F-43m CuI(100) on I-42d CuInTe2(001), fit 3; r²SCAN+rVV10 (remark: not checked against measurements); Ev(CuI) - Ev(CuInTe2): 0.18 eV; Ec(CuI) - Ec(CuInTe2): 1.43 eV
P63mc ZnO(11-20) on P4/nmm SnO(001); r²SCAN+rVV10; ideal work of separation: 0.76 J m-2; d_min (film–substrate): 2.74 angstrom; interface dipole Δ: 1.16 eV